Calculated properties

crystal	space group	case	functional	remark	effective mass of electrons [m_e]
SrPtS2O	Cmcm	-	DFT-r2SCAN	-	0.61
Sn4Hg2S3Te3	Pm	-	DFT-PBEsol	-	0.15
C4H6N4O3S2	P-1	at 2 GPa	DFT (LDA)	-	2.66
C6H4Br2O2Se	Pc	at 0.5 GPa	r²SCAN+D3(BJ)	doubtful	1.05
TeI4	I41/amd	-2.4% (001) biaxial strain	DFT (LDA)	-	1.26
ordered Mg0.4Hg0.6Te	I-4m2	-0.8% (001) biaxial strain	DFT-PBEsol	doubtful: the gap is so narrow that the bands may be inverted	0.03
BaAl2ZrO6	P21/c	under 5 GPa	DFT-r2SCAN	-	0.91
In2S2Se	R-3m	-	rMS-RPBEl	-	0.23
TeSe3O	P1	at 4 GPa	DFT-PBEsol	-	0.46
SnBrI	Pnma	+0.5% (001) biaxial strain	r²SCAN+rVV10	-	0.44
SnSi5C6	R3	-	DFT-PBEsol	-	0.38
ordered As2S1.5Te1.5	-	2D sheet	DFT-PBEsol	-	0.26